Calculated properties

r²SCAN run on AuSiSr [P2₁3, cubic] finished: ħω_p = 0.96 eV, r.m.s. Fermi speed = 2.32 ×10⁵ m/s, resistivity–mean free path product (ρλ) = 137 ×10⁻¹⁶ Ω m²
r²SCAN run on GeNiTe [Pmn2₁, orthorhombic] finished: elastic constant C44 = 70.5 GPa, elastic constant C55 = 44.4 GPa, elastic constant C66 = 65.2 GPa
r²SCAN run on La2CoCuGa [P21/m] finished: V/N = 22.9 Å^3/atom
r2SCAN+rVV10 run on La₄SSb₃ [P2/c, monoclinic] finished: EFG tensor eigenvalue Vzz for S = 0.49 ×10²¹ V/m², (Vxx − Vyy)/Vzz at the S site = 0.91, absolute value of the nuclear quadrupole coupling constant of sulfur = 0.826 MHz, max. NQR freq. (S) = 0.467 MHz
r²SCAN run on La5Ga2Si [I4/mcm] finished: shear elastic modulus = 20.5 GPa, modulus of elasticity in tension = 53.9 GPa, Poisson ratio = 0.31, mass density = 6.12 g cm⁻³, bulk modulus −V(∂P/∂V) = 47.5 GPa, universal anisotropy factor AU = 2.0
r2SCAN+U+rVV10 run on Cl₈Fe₂RbTl [C2/m, monoclinic] finished: average spin moment per Fe atom including induced moments = 5 μ_B
r²SCAN run on Pt₂Ti₄Zn₅ [P2/m, monoclinic] finished: enthalpy of formation = -0.46 eV/atom
r2SCAN+rVV10 run on KLaTe₂ [R-3m, rhombohedral] finished: absolute value of the nuclear quadrupole coupling constant of lanthanum = 8.35 MHz, max. NQR freq. (La) = 1.79 MHz, EFG tensor eigenvalue Vzz for Te = 0.29 ×10²¹ V/m², (Vxx − Vyy)/Vzz at the Te site = 0.00
r²SCAN run on CuHfPdZr [Amm2, orthorhombic] finished: enthalpy of formation = -0.39 eV/atom
r²SCAN run on AuGa₄PdSr₂ [Amm2, orthorhombic] finished: Ga 4p electron count per atom (filled states) = 2.4, band center ε_4p − EF of occupied Ga states = -2.63 eV
r²SCAN run on MoNa₂O₈PYb [Ibca, orthorhombic] finished: Yb 5d electron count per atom (filled states) = 1.2, ytterbium 5d band centre (filled states only, valence band top at zero) = -3.44 eV, Yb 4f electron count per atom (filled states) = 13, ytterbium 4f band centre (filled states only, valence band top at zero) = -1.21 eV, Mo 4d electron count per atom (filled states) = 3.4, molybdenum 4d band centre (filled states only, valence band top at zero) = -3.70 eV
r²SCAN run on Al₂InPd₃ [P4/mmm, tetragonal] finished: unscreened Drude plasma energy = 7.24 eV, minimum unscreened ħω_p over polarizations = 5.80 eV, ħω of the lowest plasmon = 15.22 eV, −Re(ε)/Im(ε) at a wavelength of 633 nm = 1.1, solar-weighted absorptance of an optically thick sample = 31 %, daylight transmittance of a 10 nm film = 52 %